With r2SCAN, we obtain for RuAl (Pm-3m) (in tension along [111], other stresses relaxed) (remark: run without spin, though a magnetic state lies lower at the highest stress; past the first instability in r2SCAN) a transverse strain perpendicular to the loading direction and to [1-10] at 30% tensile strain of -7.2 %.
Calculations on the reaction O-H* + HfCl4 → O-HfCl3* + HCl at a full inhibitor layer of bis(dimethylamino)dimethylsilane (bound by SiMe2(NMe2)2 + H* → SiC4H12N* + C2H7N; 2.3 per nm²), less one molecule per cell, on hydroxylated ZrO2(-111) in the monoclinic phase, with 4.5 bridging OH/nm² (1.33 nm² slab cell, gas phase at 10 Pa) with transition-state theory on r2SCAN+rVV10 (remark: not checked against measurements; with estimated vibrations) yield a log10 k_des (k_des in s⁻¹) for the gaseous product at 250 °C of 12.5 and a log10 of the reactive sticking probability at 250 °C of 0.0.
With HSE06-D3(BJ)//r2SCAN+rVV10 with a CCSD(T) cluster correction, we obtain for the etch step (*N)2(*NH)SiH + HF(g) → (*N)2SiHF···*NH2 (HF adding across the Si-N back bond (to *NH)) on β-Si3N4(0001) with 6.0 NH2 and 6.0 NH per nm² (1.50 nm² cell) (remark: r2SCAN+rVV10 missed its lab check on barriers; a higher saddle may lie on the way) an E_act (adsorbed reactants → TS) of 1.30 eV, a ΔE_TS vs. isolated reactants of 0.62 eV and an E_a (reverse) of 0.47 eV.
With DD-PBE0 on HSE06 geometries, we obtain for the H-B pair (H_{i}–B_{Si}) in Si2N2O (Cmc21, orthorhombic) (charge -1, spin 1/2, about C1 symmetry, nucleus: Si with 1 O at 1.63 Å and 3 N at 1.72 to 1.73 Å, 2.84 Å from the atom with the most spin) (remark: this charge is never the stable one; the isotropic part lacks core polarization) a ²⁹Si isotropic hyperfine coupling constant of -1.83 MHz and an axial spin-dipolar term b of the ²⁹Si A-tensor (A∥ = a_iso + 2b) of -0.52 MHz.
With CCSD(T)//ωB97X-D3(BJ), we obtain for the reaction HfCl3(OH)(g) + e⁻ → HfCl3⁺(g) + OH(g) + 2e⁻ (remark: not checked against measurements) a thermochemical reaction threshold ΔE(0 K) of 13.60 eV.
With LAK on r2SCAN geometries, we obtain for an O atom (bonded to 4 Ga; 3.37 Å from the defect) at interstitial H (charge +1; as a hydroxyl; nearest metals Ga at 2.4 Å, Ga at 2.5 Å, Ga at 3.0 Å, Ga at 3.3 Å and Ga at 3.4 Å) in Ga2O3 in the amorphous phase (remark: such values missed their lab check; a learned potential made the glass) a ¹⁷O quadrupole coupling constant (C_Q) of 2.36 MHz.
Calculations on Mo_Rh at the (110) APB in RhAl (Pm-3m, cubic) (1/2[1-11] shift, after a sideways translation away from the ideal geometry) with PBEsol on r2SCAN geometries (remark: not checked against measurements; the reference site may not be converged; the guest's magnetic state differs between sites; this method finds another magnetic state) yield a segregation energy at the site closest to the fault plane (negative = bound) of 0.362 eV and a ΔE_seg (most favorable site near the fault, negative = segregation favored) of 0.350 eV.
Calculations on the Ar + Os system (two neutral atoms in free space) (lowest state found, head-on (180° c.m. scattering), c.m. energies) with scalar-relativistic CCSD(T) (remark: not checked against measurements; lacks spin-orbit coupling, which matters here) yield a closest-approach distance at 1 eV of 2.335 Å, a closest-approach distance at 3 eV of 1.973 Å, a closest-approach distance at 10 eV of 1.635 Å, a closest-approach distance at 30 eV of 1.359 Å and a closest-approach distance at 100 eV of 1.075 Å.
Calculations on an isolated pair of neutral S atoms (lowest electronic state found, relative to the separate atoms) with scalar-relativistic LDA (remark: not checked against measurements) yield a pair interaction energy at an interatomic distance of 1 Å of 67.46 eV, a pair interaction energy at an interatomic distance of 1.1 Å of 40.53 eV, a pair interaction energy at an interatomic distance of 1.2 Å of 22.43 eV, a pair interaction energy at an interatomic distance of 1.3 Å of 10.74 eV, a pair interaction energy at an interatomic distance of 1.4 Å of 3.412 eV and a pair interaction energy at an interatomic distance of 1.5 Å of -1.053 eV.
Calculations on an isolated pair of neutral Ga and Ir atoms (lowest electronic state found, spin-unrestricted) with scalar-relativistic r2SCAN yield a ⟨S²⟩(R = 0.35 Å) of 2.00, a ⟨S²⟩(R = 0.4 Å) of 2.01, a ⟨S²⟩(R = 0.45 Å) of 2.00, a ⟨S²⟩(R = 0.5 Å) of 0.00, a ⟨S²⟩(R = 0.6 Å) of 0.00 and a ⟨S²⟩(R = 0.7 Å) of 0.00.
Calculations on the reaction [C8H10N]* + Ru(EtCp)2 → EtCp* + [C8H10N]Ru(EtCp)* (Ru(EtCp)2 = bis(ethylcyclopentadienyl)ruthenium) at a full inhibitor layer of N,N-dimethylaniline (bound by PhNMe2 → C8H10N* + ½ H2; 2.2 per nm²), less one molecule per cell, on clean TiN(100) surface (1.78 nm² slab cell, gas phase at 10 Pa) with transition-state theory on rev-vdW-DF2//r2SCAN+rVV10 (remark: not checked against measurements; from a constrained structure, not a true saddle; its electronic state is in doubt; the final products' energy is unknown; with estimated vibrations) yield a log10(r_net / s⁻¹) per site at 150 °C, competing reactions neglected of -52.5, a log10(r_net / s⁻¹) per site at 250 °C, competing reactions neglected of -42.6 and a log10(r_net / s⁻¹) per site at 350 °C, competing reactions neglected of -35.9.
Calculations on a C atom (in C2H5; bonded to 2 H and C, and to 2 Mo of the surface) of reacted ZnEt2 (split into C2H5Zn (on Mo) and C2H5 (on Mo)) on O-covered Mo(110) (0.50 ML, threefold sites, 2×1) (adsorbed at a surface density of 0.89 × 10¹⁴ per cm²) with r2SCAN on r2SCAN+rVV10 geometries (remark: other products may be lower) yield a ground-state q_Bader(C) of -0.42 e, a Bader charge of C with the core hole (hole charge included) of -1.20 e and an adsorbate Bader electron gain in the core-hole state (overstates charge transfer) of 0.62.
With scalar-relativistic Hartree-Fock, we obtain for the Cd + Re system (two neutral atoms in free space) (for the lowest-energy unrestricted determinant found) (remark: unlike r2SCAN's) a N↑ − N↓ at 1.6 Å separation of 5, a N↑ − N↓ at 1.8 Å separation of 5, a N↑ − N↓ at 2.2 Å separation of 7 and a N↑ − N↓ at 2.4 Å separation of 7.
Calculations on an In atom (bonded to 5 O and 1 H; to 5 O without the defect; 1.93 Å from the defect) at an O vacancy holding two H (charge 0; as one H on metal and a hydroxyl; the missing O was bonded to 3 In; nearest metals In at 2.0 Å, In at 2.1 Å, In at 2.3 Å, Zn at 3.0 Å and Zn at 3.2 Å) in InGaZnO4 in the amorphous phase with r2SCAN (remark: such values missed their lab check, which had only other elements; a learned potential made the glass; it may ionize in a larger cell; includes a lasting rearrangement of the glass) yield a C_Q(¹¹⁵In) of 170 MHz and an electric field gradient asymmetry parameter of 0.87.
Calculations on the gas-phase dissociative ionization e⁻ + CF3CN → CF3C + N⁺ + 2 e⁻ (parent molecule: trifluoroacetonitrile) with PBE0-D3(BJ)//ωB97X-D3(BJ) yield a thermochemical reaction threshold ΔE(0 K) of 23.89 eV.
Calculations on the CHCNH adsorbate on Rh(111) with rev-vdW-DF2 yield a d_min(C–Rh), adsorbate C to surface Rh of 2.00 Å, a d_min(N–Rh), adsorbate N to surface Rh of 2.06 Å, a C-H bond length of the adsorbed species of 1.10 Å, a length of the C–C bond in the adsorbed state of 1.42 Å, a C-N bond length of the adsorbed species of 1.33 Å and a N-H bond length of the adsorbed species of 1.03 Å.